DFT results

DFT (PBEsol) predicts that an isolated sheet of Te2W has an ionization potential of 4.7 eV. DFT-LDA predicts that the (100) face of As3BiNi4 (Imm2, No. 44) (t_film = 7.3 Å) (remark: doubtful: it includes the strain energy of another functional's geometry) has a surface energy of 1.1 J/m². PET-OMAD-S+D3(BJ) (machine-learned potential) gives Bi2S3Sb2Se3 (Cm, No. 8) a shear modulus (Hill average) of 19.36 GPa, a Young's modulus (Hill average) of 50.50 GPa, a highest zone-centre vibration of the computed cell of 286.7 cm⁻¹ and a Poisson's ratio (Hill average) of 0.304. r2SCAN meta-GGA predicts that ordered Ba0.5Sr0.5O2 (Pmn21, No. 31) (remark: doubtful: it includes the strain energy of another functional's geometry) has an energy of formation of -2.0 eV per atom.